compound & space group & case & functional & static dielectric constant κ \\
\hline
orthorhombic KRbBr₂F₂ & Cmcm & under biaxial strain of +3% in the (100) plane & r2SCAN meta-GGA & 11.6 \\
TiSn2C3 & P63mc & - & DFT (PBEsol) & 17.9 \\
rocksaline MoMgN₂ & - & under biaxial strain of +3% in the (10-10) plane & r²SCAN+D3(BJ) & 16.2 \\
tetragonal ordered In₀.₆Al₀.₄P & I-4m2 & (001) biaxial strain, ε∥ = +2%, ε⊥ = 0 & r2SCAN meta-GGA & 11.7 \\